DFT-r2SCAN gives ZrRu2SiC [Cmcm] a magnetic moment per atom of 0.00 μ_B/atom.
DFT-r2SCAN predicts that BaPd3Ga2 [P6/mmm] has a magnetic moment per atom of 0.00 μ_B/atom.